Simulation summary

ωB97M-V/SMD//B3LYP-D4 gives the second transition state in the aqueous cleavage of the Hf-O bond of Hf(OH)3-OZr(OH)3 (a cluster model of doped or mixed HfO2) by F⁻ (3 further explicit waters, etchant at 1 mol/L, a path on which the metal first binds the new group; at this point: 2 H transfers) a Wiberg bond index of the Hf–O bond to the leaving group of 0.62, an IAO-derived charge of the hafnium center of 1.76 e and a net atomic charge of the leaving O from IAO population analysis of -0.86 e. ωB97M-V/SMD//B3LYP-D4 predicts that the second intermediate in the aqueous cleavage of the Hf-O bond of Hf(OH)3-OTi(OH)3 (a cluster model of doped or mixed HfO2) by HF with H3O⁺ (3 further explicit waters, etchant at 1 mol/L, its parts already together, a path on which the metal first binds the new group; at this point: with the bond whole and a new group other than water on the metal) has a Wiberg bond index of the Hf–O bond to the leaving group of 0.42, an IAO-derived charge of the hafnium center of 1.84 e, a net atomic charge of the leaving O from IAO population analysis of -0.80 e and a Hf–F Wiberg index for the newly created bond of 0.73. ωB97M-V/SMD//B3LYP-D4 predicts that the reaction intermediate for cleavage of the Hf–O bond in Hf(OH)₃-OHf(OH)₃ (HfO₂ cluster model) by HF in aqueous solution (3 further explicit waters, etchant at 1 mol/L, a path on which the metal first binds the new group; at this point: with the bond whole and a new group other than water on the metal) has a Wiberg bond index of the Hf–O bond to the leaving group of 0.44, an IAO-derived charge of the hafnium center of 1.73 e, a net atomic charge of the leaving O from IAO population analysis of -0.82 e and a Hf–F Wiberg index for the newly created bond of 0.61. ωB97M-V/SMD//B3LYP-D4 predicts that the third intermediate in the aqueous cleavage of the Hf-O bond of Hf(OH)3-OZr(OH)3 (a cluster model of doped or mixed HfO2) by H2O2 (keeping its O-O bond) (3 further explicit waters, etchant at 1 mol/L, a path on which the metal first binds the new group; at this point: with the bond whole and a new group other than water on the metal) has a Wiberg bond index of the Hf–O bond to the leaving group of 0.47, an IAO-derived charge of the hafnium center of 1.68 e and a net atomic charge of the leaving O from IAO population analysis of -0.83 e. ωB97M-V/SMD//B3LYP-D4 gives the third intermediate in the aqueous cleavage of the Hf-O bond of Hf(OH)3-OHf(OH)3 (a cluster model of HfO2) by H2O2 (keeping its O-O bond) (3 further explicit waters, etchant at 1 mol/L, a path on which the metal first binds the new group; at this point: with the bond whole and a new group other than water on the metal) a Wiberg bond index of the Hf–O bond to the leaving group of 0.46, an IAO-derived charge of the hafnium center of 1.69 e and a net atomic charge of the leaving O from IAO population analysis of -0.82 e. ωB97M-V/SMD//B3LYP-D4 predicts that the second transition state in the aqueous cleavage of the Hf-O bond of Hf(OH)3-OTi(OH)3 (a cluster model of doped or mixed HfO2) by HF (3 further explicit waters, etchant at 1 mol/L, a path on which the metal first binds the new group; at this point: H transfer) has a Wiberg bond index of the Hf–O bond to the leaving group of 0.59, an IAO-derived charge of the hafnium center of 1.78 e and a net atomic charge of the leaving O from IAO population analysis of -0.85 e. ωB97M-V/SMD//B3LYP-D4 gives the transition state in the aqueous cleavage of the Hf-O bond of Hf(OH)2F-OHf(OH)3 (a cluster model of HfO2) by acid hydrolysis with H3O⁺ (3 further explicit waters, etchant at 1 mol/L, hydrolysis; at this point: Hf-O breaks) a Wiberg bond index of the Hf–O bond to the leaving group of 0.07, an IAO-derived charge of the hafnium center of 1.87 e and a net atomic charge of the leaving O from IAO population analysis of -0.81 e. ωB97M-V/SMD//B3LYP-D4 predicts that the first transition state in the aqueous cleavage of the Hf-O bond of Hf(OH)3-OHf(OH)3 (a cluster model of HfO2) by NH2OH (by its O) (3 further explicit waters, etchant at 1 mol/L, a path on which the metal first binds the new group; at this point: Hf-O forms and H transfer) has a Wiberg bond index of the Hf–O bond to the leaving group of 0.84, an IAO-derived charge of the hafnium center of 1.75 e, a net atomic charge of the leaving O from IAO population analysis of -0.87 e and a Wiberg bond order of the Hf–O bond being formed of 0.06. ωB97M-V/SMD//B3LYP-D4 predicts that the second transition state in the aqueous cleavage of the Hf-O bond of Hf(OH)3-OAl(OH)2(H2O) (a cluster model of doped or mixed HfO2) by H2O2 (keeping its O-O bond) (3 further explicit waters, etchant at 1 mol/L, a path on which the metal first binds the new group; at this point: H transfer) has a Wiberg bond index of the Hf–O bond to the leaving group of 0.40, an IAO-derived charge of the hafnium center of 1.72 e and a net atomic charge of the leaving O from IAO population analysis of -0.88 e. ωB97M-V/SMD//B3LYP-D4 predicts that the 1st TS of Hf-O scission in HfO₂ wet etching (etchant HCl, water solvent, cluster model Hf(OH)₂F-OHf(OH)₃) (3 further explicit waters, etchant at 1 mol/L, its parts already together, a path on which the metal first binds the new group; at this point: Hf-Cl forms) has a Wiberg bond index of the Hf–O bond to the leaving group of 0.53, an IAO-derived charge of the hafnium center of 1.82 e, a net atomic charge of the leaving O from IAO population analysis of -0.81 e and a Wiberg bond order of the Hf–Cl bond being formed of 0.13. ωB97M-V/SMD//B3LYP-D4 gives the second intermediate in the aqueous cleavage of the Hf-O bond of Hf(OH)3-OTi(OH)3 (a cluster model of doped or mixed HfO2) by HCl (3 further explicit waters, etchant at 1 mol/L, its parts already together, a path on which the metal first binds the new group; at this point: with the bond whole and a new group other than water on the metal) a Wiberg bond index of the Hf–O bond to the leaving group of 0.42, an IAO-derived charge of the hafnium center of 1.62 e, a net atomic charge of the leaving O from IAO population analysis of -0.80 e and a Hf–Cl Wiberg index for the newly created bond of 0.73. ωB97M-V/SMD//B3LYP-D4 predicts that the first transition state in the aqueous cleavage of the Hf-O bond of Hf(OH)3-OY(OH)2(H2O) (a cluster model of doped or mixed HfO2) by F⁻ (3 further explicit waters, etchant at 1 mol/L, a path on which the metal first binds the new group; at this point: Hf-F forms) has a Wiberg bond index of the Hf–O bond to the leaving group of 0.53, an IAO-derived charge of the hafnium center of 1.76 e, a net atomic charge of the leaving O from IAO population analysis of -0.83 e and a Wiberg bond order of the Hf–F bond being formed of 0.06. ωB97M-V/SMD//B3LYP-D4 gives the third transition state in the aqueous cleavage of the Hf-O bond of Hf(OH)3-OHf(OH)3 (a cluster model of HfO2) by F⁻ (1 further explicit water, etchant at 1 mol/L, a path on which the metal first binds the new group; at this point: Hf-O breaks) a Wiberg bond index of the Hf–O bond to the leaving group of 0.11, an IAO-derived charge of the hafnium center of 1.76 e and a net atomic charge of the leaving O from IAO population analysis of -0.85 e. ωB97M-V/SMD//B3LYP-D4 predicts that the intermediate in the aqueous cleavage of the Hf-O bond of HfF3-OSi(OH)3 (a cluster model of a silicate of Hf) by HCl (3 further explicit waters, etchant at 1 mol/L, its parts already together, a path on which the metal first binds the new group; at this point: with the bond whole and a new group other than water on the metal) has a Wiberg bond index of the Hf–O bond to the leaving group of 0.35, an IAO-derived charge of the hafnium center of 1.79 e, a net atomic charge of the leaving O from IAO population analysis of -0.86 e and a Hf–Cl Wiberg index for the newly created bond of 0.65. ωB97M-V/SMD//B3LYP-D4 predicts that the transition state in the aqueous cleavage of the Hf-O bond of Hf(OH)3-OZr(OH)3 (a cluster model of doped or mixed HfO2) by OH⁻ (3 further explicit waters, etchant at 1 mol/L, hydrolysis; at this point: Hf-O breaks) has a Wiberg bond index of the Hf–O bond to the leaving group of 0.06, an IAO-derived charge of the hafnium center of 1.74 e and a net atomic charge of the leaving O from IAO population analysis of -0.88 e. ωB97M-V/SMD//B3LYP-D4 gives the transition state in the aqueous cleavage of the Hf-O bond of Hf(OH)3-OAl(OH)2(H2O) (a cluster model of doped or mixed HfO2) by acid hydrolysis with H3O⁺ (3 further explicit waters, etchant at 1 mol/L, hydrolysis; at this point: Hf-O breaks) a Wiberg bond index of the Hf–O bond to the leaving group of 0.11, an IAO-derived charge of the hafnium center of 1.79 e and a net atomic charge of the leaving O from IAO population analysis of -0.91 e. ωB97M-V/SMD//B3LYP-D4 gives the first transition state in the aqueous cleavage of the Hf-O bond of Hf(OH)3-OHf(OH)3 (a cluster model of HfO2) by oxalic acid (3 further explicit waters, etchant at 1 mol/L, a path on which the metal first binds the new group; at this point: Hf-O forms) a Wiberg bond index of the Hf–O bond to the leaving group of 0.42, an IAO-derived charge of the hafnium center of 1.79 e, a net atomic charge of the leaving O from IAO population analysis of -0.82 e and a Wiberg bond order of the Hf–O bond being formed of 0.12. ωB97M-V/SMD//B3LYP-D4 predicts that the first intermediate in the aqueous cleavage of the Hf-O bond of HfF3-OSi(OH)3 (a cluster model of a silicate of Hf) by HF (3 further explicit waters, etchant at 1 mol/L, a path on which the metal first binds the new group; at this point: with the bond whole and a new group other than water on the metal) has a Wiberg bond index of the Hf–O bond to the leaving group of 0.66, an IAO-derived charge of the hafnium center of 1.89 e and a net atomic charge of the leaving O from IAO population analysis of -0.99 e. ωB97M-V/SMD//B3LYP-D4 gives the third transition state in the aqueous cleavage of the Hf-O bond of HfF3-OSi(OH)3 (a cluster model of a silicate of Hf) by H2O2 (keeping its O-O bond) (3 further explicit waters, etchant at 1 mol/L, a path on which the metal first binds the new group; at this point: Hf-O breaks) a Wiberg bond index of the Hf–O bond to the leaving group of 0.06, an IAO-derived charge of the hafnium center of 1.92 e and a net atomic charge of the leaving O from IAO population analysis of -0.91 e. ωB97M-V/SMD//B3LYP-D4 predicts that the TS3 structure on the aqueous-phase pathway for Hf–O scission of Hf(OH)₃-OHf(OH)₃ (a molecular model of HfO₂) by the HF₂⁻ anion (3 further explicit waters, etchant at 1 mol/L, a path on which the metal first binds the new group; at this point: Hf-F forms) has a Wiberg bond index of the Hf–O bond to the leaving group of 0.47, an IAO-derived charge of the hafnium center of 1.83 e, a net atomic charge of the leaving O from IAO population analysis of -0.83 e and a Wiberg bond order of the Hf–F bond being formed of 0.10. ωB97M-V/SMD//B3LYP-D4 predicts that the first intermediate in the aqueous cleavage of the Hf-O bond of Hf(OH)3-OAl(OH)2(H2O) (a cluster model of doped or mixed HfO2) by H3PO4 (3 further explicit waters, etchant at 1 mol/L, a path on which the metal first binds the new group; at this point: with the bond whole and a new group other than water on the metal) has a Wiberg bond index of the Hf–O bond to the leaving group of 0.48, an IAO-derived charge of the hafnium center of 1.79 e and a net atomic charge of the leaving O from IAO population analysis of -0.84 e. ωB97M-V/SMD//B3LYP-D4 predicts that the third transition state in the aqueous cleavage of the Hf-O bond of Hf(OH)3-OAl(OH)2(H2O) (a cluster model of doped or mixed HfO2) by HF2⁻ (3 further explicit waters, etchant at 1 mol/L, a path on which the metal first binds the new group; at this point: Hf-O breaks) has a Wiberg bond index of the Hf–O bond to the leaving group of 0.04, an IAO-derived charge of the hafnium center of 1.85 e and a net atomic charge of the leaving O from IAO population analysis of -0.93 e. ωB97M-V/SMD//B3LYP-D4 predicts that the second intermediate in the aqueous cleavage of the Hf-O bond of Hf(OH)3-OHf(OH)3 (a cluster model of HfO2) by F⁻ (no further explicit waters, etchant at 1 mol/L, a path on which the metal first binds the new group; at this point: with the bond whole and a new group other than water on the metal) has a Wiberg bond index of the Hf–O bond to the leaving group of 0.42, an IAO-derived charge of the hafnium center of 1.82 e, a net atomic charge of the leaving O from IAO population analysis of -0.81 e and a Hf–F Wiberg index for the newly created bond of 0.67. ωB97M-V/SMD//B3LYP-D4 predicts that the second transition state in the aqueous cleavage of the Hf-O bond of Hf(OH)3-OZr(OH)3 (a cluster model of doped or mixed HfO2) by HCl (3 further explicit waters, etchant at 1 mol/L, its parts already together, a path on which the metal first binds the new group; at this point: Hf-O breaks) has a Wiberg bond index of the Hf–O bond to the leaving group of 0.05, an IAO-derived charge of the hafnium center of 1.66 e and a net atomic charge of the leaving O from IAO population analysis of -0.86 e.